Computed values

crystal	symmetry	system	method	result
CSi3	Pmma	-	GGA-PBEsol	density of states within about 0.2 eV of the Fermi level 0.147 states/eV per atom
Hf2SiN4	Fd-3m	in the Ge2SiN4 lattice	HSEsol	theoretical band gap 0.00 eV
W2SiGe3	Cm	-	GGA-PBEsol	formation energy 0.30 eV/atom
L12-ordered AuFe3	-	-	GGA-PBEsol	elastic constant C12 161.3 GPa; elastic constant C44 113.2 GPa; largest spin moment on one atom 2.549 μB; Poisson's ratio (Hill average) 0.327; longitudinal speed of sound in a polycrystal 4.883 km/s; transverse speed of sound in a polycrystal 2.475 km/s